First-principles data

Calculations on CaCd2SbBr3 (P4/mmm, no. 123) with DFT (LDA) (remark: doubtful: the cell and its end members may not have kept one structure) yield a mixing energy relative to Ca3SbBr3 and Cd3SbBr3 in the Pm-3m structure of -3.898 meV atom⁻¹.